Formula & System & Functional & Remark & Minimum N–Ti bond length [angstrom] & Length of the longest nitrogen–titanium bond [angstrom] & Interatomic distance of the N-Ru bond (substrate to adsorbate) [angstrom] \\
\hline
bare TiN(100) surface & surface N atom (bonded to 5 Ti, and to Ru of the adsorbate; 0.1 Å below the adsorbate-free surface's top heavy atom) beside the adsorbed product of the step RuO4 → RuO3* + O*, surface coverage 0.86 nm⁻² & r2SCAN+rVV10 & may be in another magnetic state; the product may have lower forms & 2.05 & 2.31 & 2.07 \\